crystal  system  theory  remark  result
Hf$_{0.5}$Zr$_{0.5}$O$_2$ (polar orthorhombic, No. 29) doped with Lu and Nb on 12.5% and 12.5% of the cation sites respectively  stress-free, one quasi-random Hf12Zr12Lu4Nb4O64 cell, lowest unconstrained path found for polarization reversal in 32 formula units  HSE06 on r2SCAN+rVV10 geometries  not checked against measurements  switching barrier 23.6 meV per formula unit
polar orthorhombic (Pca21) HfO$_2$ with Al on 6.25% of the cation sites and compensating vacancies on 1.56% of the O sites  (111) film at -1% biaxial strain, one quasi-random Hf30Al2O63 cell, uniform polarization reversal with oxygen crossing the cation planes, through Pbcm  HSE06 on r2SCAN+rVV10 geometries  not checked against measurements  switching barrier 172.8 meV per formula unit
Pca2_1 ZrO$_2$:(Al,Ga) with 6.25% Al and 6.25% Ga on the cation sublattice and 3.12% charge-compensating V_O on the O sublattice  stress-free, one quasi-random Zr28Al2Ga2O62 cell, lowest unconstrained path found for polarization reversal in 32 formula units  r2SCAN+rVV10  not checked against measurements; the polar phase is strongly distorted; the saddle is unconfirmed  switching barrier 59.6 meV per formula unit
polar Pca2₁ phase of ZrO$_2$ with 6.25 cat.% Ti  (001) film at +1% biaxial strain, one quasi-random Zr30Ti2O64 cell, lowest unconstrained path found for polarization reversal in 32 formula units  r2SCAN+rVV10  not checked against measurements; the path passes a structure below both polar states  switching barrier 17.8 meV per formula unit
polar Pca2₁ phase of ZrO$_2$ with 6.25 cat.% Si  (001) film at -1% biaxial strain, one quasi-random Zr30Si2O64 cell, uniform polarization reversal with oxygen crossing the cation planes, through Pbcm  r2SCAN+rVV10  not checked against measurements  switching barrier 163.7 meV per formula unit; energy of the reversed state relative to the start, with the dopants left in place 1.0 meV per formula unit; spontaneous polarization (half the charge switched along c) 80.1 μC/cm²
polar orthorhombic (Pca21) ZrO$_2$ with Gd on 6.25% of the cation sites and compensating vacancies on 1.56% of the O sites  (001) film at 0% biaxial strain, one quasi-random Zr30Gd2O63 cell, uniform polarization reversal through the tetragonal structure  DFT (r2SCAN)  not checked against measurements  switching barrier 27.7 meV per formula unit; energy of the reversed state relative to the start, with the dopants left in place 15.7 meV per formula unit; spontaneous polarization (half the charge switched along c) 46.0 μC/cm²
polar orthorhombic (Pca21) Hf$_{0.5}$Zr$_{0.5}$O$_2$ with Be on 3.12% of the cation sites and compensating vacancies on 1.56% of the O sites  stress-free, one quasi-random Zr16Hf15BeO63 cell, uniform polarization reversal through the tetragonal structure  DFT-PBEsol  not checked against measurements  switching barrier 38.6 meV per formula unit; energy of the reversed state relative to the start, with the dopants left in place 15.9 meV per formula unit; spontaneous polarization (half the charge switched along c) 47.6 μC/cm²
wurtzite-structure GaN with 33.3% of its cation sites occupied by Y  (0001) film at -2% biaxial strain, one quasi-random Ga32Y16N48 cell, lowest unconstrained path found for polarization reversal in 48 formula units  DFT (LDA)  not checked against measurements  switching barrier 57.0 meV per formula unit
wurtzite ZnO  (0001) film at +3% biaxial strain, lowest unconstrained path found for polarization reversal in 48 formula units  DFT-PBEsol  not checked against measurements  switching barrier 47.1 meV per formula unit
wurtzite Al0.67Sc0.33N with Be on 12.5% of the cation sites and compensating vacancies on 4.17% of the N sites  stress-free, one quasi-random Al26Sc16Be6N46 cell, lowest unconstrained path found for polarization reversal in 48 formula units  r2SCAN+rVV10  not checked against measurements  switching barrier 43.9 meV per formula unit
polar orthorhombic (Pca21) HfO2 with Ce on 9.38% of the cation sites  stress-free, one quasi-random Hf29Ce3O64 cell, uniform polarization reversal with the polar and spacer layers swapping roles  DFT (LDA)  not checked against measurements; another path to the same state is lower  switching barrier 119.3 meV per formula unit
wurtzite-structure Al$_{0.83}$Sc$_{0.17}$N with 2.08% of its cation sites occupied by Y  stress-free, one quasi-random Al39Sc8YN48 cell, uniform polarization reversal through the layered hexagonal structure  HSE06 on r2SCAN+rVV10 geometries  not checked against measurements  switching barrier 148.6 meV per formula unit
polar orthorhombic (Pca21) ZrO2 with Sc on 12.5% of the cation sites and F on 6.25% of the anion sites  stress-free, one quasi-random Zr28Sc4O60F4 cell, uniform polarization reversal through the tetragonal structure  HSE06 on r2SCAN+rVV10 geometries  not checked against measurements  switching barrier 50.1 meV per formula unit
polar Pca2₁ ZrO$_2$ with cation-site Nb and anion-site N fractions of 3.12% and 1.56% respectively  stress-free, one quasi-random Zr31NbO63N cell, lowest unconstrained path found for polarization reversal in 32 formula units  DFT-PBEsol  not checked against measurements; its saddle is one of uniform reversal  switching barrier 38.7 meV per formula unit
polar Pca2₁ phase of Hf$_{0.5}$Zr$_{0.5}$O$_2$ with 12.5 cat.% Sn  stress-free, one quasi-random Hf14Zr14Sn4O64 cell, uniform polarization reversal through the tetragonal structure  DFT-PBEsol  not checked against measurements; the tetragonal structure is no minimum here, so the path may pass by others  switching barrier 52.1 meV per formula unit; energy of the reversed state relative to the start, with the dopants left in place 0.5 meV per formula unit; spontaneous polarization (half the charge switched along c) 50.5 μC/cm²
wurtzite-structure AlN with 16.7% of its cation sites occupied by In  (0001) film at -1% biaxial strain, one quasi-random Al40In8N48 cell, uniform polarization reversal through the layered hexagonal structure  HSE06 on r2SCAN+rVV10 geometries  not checked against measurements  switching barrier 578.4 meV per formula unit
Hf$_{0.5}$Zr$_{0.5}$O$_2$ (polar orthorhombic, No. 29) doped with Y and Ta on 6.25% and 6.25% of the cation sites respectively  stress-free, one quasi-random Hf14Zr14Y2Ta2O64 cell, uniform polarization reversal with oxygen crossing the cation planes, through Pbcm  DFT-PBEsol  not checked against measurements  switching barrier 146.7 meV per formula unit; energy of the reversed state relative to the start, with the dopants left in place 0.2 meV per formula unit; spontaneous polarization (half the charge switched along c) 67.1 μC/cm²
polar orthorhombic (Pca21) Hf$_{0.5}$Zr$_{0.5}$O$_2$ with Sb on 12.5% of the cation sites and compensating vacancies on 3.12% of the O sites  stress-free, one quasi-random Hf14Zr14Sb4O62 cell, uniform polarization reversal with the polar and spacer layers swapping roles  DFT-PBEsol  not checked against measurements  switching barrier 39.5 meV per formula unit; energy of the reversed state relative to the start, with the dopants left in place 29.6 meV per formula unit; spontaneous polarization (half the charge switched along c) 40.8 μC/cm²
polar orthorhombic (Pca21) HfO2 with Ba on 3.12% of the cation sites and compensating vacancies on 1.56% of the O sites  (001) film at -3% biaxial strain, one quasi-random Hf31BaO63 cell, uniform polarization reversal with the polar and spacer layers swapping roles  DFT (LDA)  not checked against measurements  switching barrier 97.5 meV per formula unit; energy of the reversed state relative to the start, with the dopants left in place 43.9 meV per formula unit; spontaneous polarization (half the charge switched along c) 60.6 μC/cm²
polar Pca2₁ phase of ZrO$_2$ with 6.25 cat.% Ge  (001) film at 0% biaxial strain, one quasi-random Zr30Ge2O64 cell, uniform polarization reversal with oxygen crossing the cation planes, through Pbcm  DFT (LDA)  not checked against measurements  switching barrier 138.4 meV per formula unit; energy of the reversed state relative to the start, with the dopants left in place 0.4 meV per formula unit; spontaneous polarization (half the charge switched along c) 75.4 μC/cm²
Pca2_1 Hf$_{0.5}$Zr$_{0.5}$O$_2$:(Gd,Si) with 6.25% Gd and 3.12% Si on the cation sublattice and 1.56% charge-compensating V_O on the O sublattice  stress-free, one quasi-random Zr15Hf14Gd2SiO63 cell, lowest unconstrained path found for polarization reversal in 32 formula units  DFT (LDA)  not checked against measurements  switching barrier 22.8 meV per formula unit
polar orthorhombic (Pca21) HfO$_2$ with Mg on 3.12% of the cation sites and compensating vacancies on 1.56% of the O sites  (111) film at -2% biaxial strain, one quasi-random Hf31MgO63 cell, uniform polarization reversal through the tetragonal structure  HSE06 on r2SCAN+rVV10 geometries  not checked against measurements  switching barrier 48.4 meV per formula unit
polar orthorhombic (Pca21) ZrO2  (111) film at +3% biaxial strain, uniform polarization reversal with oxygen crossing the cation planes, through Pbcm  DFT-PBEsol  not checked against measurements  switching barrier 164.8 meV per formula unit; spontaneous polarization (half the charge switched along c) 74.3 μC/cm²
wurtzite-structure AlN with 41.7% of its cation sites occupied by Sc  (0001) film at -3% biaxial strain, one quasi-random Al28Sc20N48 cell, uniform polarization reversal through the layered hexagonal structure  r2SCAN+rVV10  not checked against measurements  switching barrier 398.2 meV per formula unit; energy of the reversed state relative to the start, with the dopants left in place -2.7 meV per formula unit
wurtzite-structure Al$_{0.67}$Sc$_{0.33}$N with 8.33% of its cation sites occupied by Y  (0001) film at +1% biaxial strain, one quasi-random Al28Sc16Y4N48 cell, lowest unconstrained path found for polarization reversal in 48 formula units  r2SCAN+rVV10  not checked against measurements  switching barrier 53.7 meV per formula unit
wurtzite AlN with Si on 12.5% of the cation sites and compensating vacancies on 4.17% of the cation sites  stress-free, one quasi-random Al40Si6N48 cell, uniform polarization reversal through the layered hexagonal structure  DFT-PBEsol  not checked against measurements  switching barrier 186.4 meV per formula unit; energy of the reversed state relative to the start, with the dopants left in place 11.0 meV per formula unit; spontaneous polarization (half the charge switched along c) 135.8 μC/cm²
polar orthorhombic (Pca21) HfO2 with Si on 6.25% of the cation sites and uncompensated vacancies on 1.56% of the O sites  stress-free, one quasi-random Hf30Si2O63 cell, uniform polarization reversal with the polar and spacer layers swapping roles  HSE06 on r2SCAN+rVV10 geometries  not checked against measurements; may be too low, as this method's own top may lie elsewhere; another path to the same state is lower  switching barrier 26.8 meV per formula unit
polar orthorhombic (Pca21) ZrO2 with Ce on 9.38% of the cation sites  stress-free, one quasi-random Zr29Ce3O64 cell, lowest unconstrained path found for polarization reversal in 32 formula units  DFT (r2SCAN)  not checked against measurements  switching barrier 24.3 meV per formula unit
wurtzite ZnO with Mg on 16.7% of the cation sites  (0001) film at 0% biaxial strain, one quasi-random Zn40Mg8O48 cell, uniform polarization reversal through the layered hexagonal structure  r2SCAN+rVV10  not checked against measurements  switching barrier 225.6 meV per formula unit; energy of the reversed state relative to the start, with the dopants left in place -0.1 meV per formula unit
wurtzite GaN with Nd on 4.17% of the cation sites  stress-free, one quasi-random Ga46Nd2N48 cell, uniform polarization reversal through the layered hexagonal structure  DFT-PBEsol  not checked against measurements  switching barrier 438.8 meV per formula unit; energy of the reversed state relative to the start, with the dopants left in place 0.0 meV per formula unit; spontaneous polarization (half the charge switched along c) 130.6 μC/cm²
wurtzite-structure ZnO with 50% of its cation sites occupied by Mg  (0001) film at +3% biaxial strain, one quasi-random Zn24Mg24O48 cell, uniform polarization reversal through the layered hexagonal structure  DFT-PBEsol  not checked against measurements  switching barrier 33.6 meV per formula unit; energy of the reversed state relative to the start, with the dopants left in place 0.1 meV per formula unit
wurtzite Al0.67Sc0.33N with La on 12.5% of the cation sites  stress-free, one quasi-random Al26Sc16La6N48 cell, uniform polarization reversal through the layered hexagonal structure  DFT (LDA)  not checked against measurements  switching barrier 99.1 meV per formula unit; energy of the reversed state relative to the start, with the dopants left in place 20.1 meV per formula unit; spontaneous polarization (half the charge switched along c) 99.6 μC/cm²